DFT results

crystal; case; theory; remark; core-level F 1s binding energy (from the vacuum level of the adsorbate-free surface, calibrated to one measured line) [eV]
amorphous SiO2 surface with OH at an areal density of 4.1 nm⁻²; "F atom (in FXe; bonded to Xe) of reacted XeF2 (split into FXe (on O) and F (on Si)), at a coverage of 0.69/nm²"; r2SCAN ΔSCF on r2SCAN+rVV10 geometries; "its lab check passed, but had no case like this; one small patch, and a learned potential made the glass; the surface is metastable, as it has a lower form; other products may be lower; less sure, as electrons probably drifted into a level that the hole pulls down"; 690.01
amorphous HfO2 surface with OH at an areal density of 6.7 nm⁻²; "F atom (bonded to W; accepting an H bond from O; one of 4 alike) of intact adsorbed WF6, at a coverage of 0.84/nm²"; HSE06 ΔSCF on r2SCAN+rVV10 geometries; "its lab check passed, but had no case like this; one small patch, and a learned potential made the glass; partly dissociated, with a bond stretched by over 18%; a bond of the surface opens"; 689.67